[r2SCAN] Sc7O3N4 (R3, #146), (3-2-12) face: surface energy γ = 1.4 J m⁻²
[r2SCAN] Zr5Al13Ge2 (I-4), (001) surface: surface energy γ = 1.5 J m⁻²
[r2SCAN] YZn2 (Imma), (010) surface: surface energy γ = 1.4 J m⁻²
[r2SCAN] Sr16Bi7PdSc7HfO48 (P-1, #2), (110) face: surface energy γ = 1.2 J m⁻²
[r2SCAN+rVV10] SbC2N2F5 (Cmcm, #63), (110) face: surface energy γ = 0.2 J m⁻²
[r2SCAN] Cs2CaCl4 (I4/mmm, #139), (116) face: surface energy γ = 0.2 J m⁻²
[r2SCAN] iridium disulfide (IrS2) (P-1, #2), (001) face: surface energy γ = 0.1 J m⁻²
[r2SCAN] ZrSiTe (P4/nmm), (001) surface: surface energy γ = 0.1 J m⁻²
[r2SCAN] FeRh (P4/nmm), (101) surface: surface energy γ = 2.4 J m⁻²
[r2SCAN+rVV10] Sn3Ta2NbS6 (P63), (0001) surface: surface energy γ = 0.5 J m⁻²
[r2SCAN] Rb2PdGeO4 (P-1), (10-1) surface: surface energy γ = 0.7 J m⁻²
[r2SCAN] Ni2PtGa3 (Cmmm, #65), (010) face, NM calculation: surface energy γ = 1.6 J m⁻²
[r2SCAN] Fe3Co (P4/mmm, #123), (110) face: surface energy γ = 2.8 J m⁻²
[r2SCAN] Cs3BiS3 (P213, #198), (111) face: surface energy γ = 0.2 J m⁻²
[r2SCAN] Sc3Ag2Zn2 (I4/mmm), (001) surface: surface energy γ = 1.4 J m⁻²
[r2SCAN] HfCoGa5 (P4/mmm), (100) surface, no spin: surface energy γ = 1.2 J m⁻²
[r2SCAN] CsCuThSe3 (Cmcm, #63), (010) face: surface energy γ = 0.2 J m⁻²
[r2SCAN+rVV10] CsAc3SbAsTe2 (P2/m, #10), (101) face: surface energy γ = 0.5 J m⁻²
[r2SCAN] Ti2Co3Ni3 (Pmmm, #47), (112) face: surface energy γ = 2.5 J m⁻²
[r2SCAN] Lu2MgPtO6 (P21/c, #14), (010) face: surface energy γ = 1.9 J m⁻²
[r2SCAN] Li3CuGa2Al2Ge8N16 (P1, #1), (1-11) face (remark: may be polar): surface energy γ = 1.9 J m⁻²
[PBEsol] Li24NiZn7P4 (P3m1, #156), (10-10) face, NM calculation: surface energy γ = 0.8 J m⁻²
[r2SCAN] ordered GeTe0.4S1.6 (P-4, #81), (001) face: surface energy γ = 0.2 J m⁻²
[r2SCAN] La2Ni2Zn (Immm, #71), (112) face, NM calculation: surface energy γ = 0.9 J m⁻²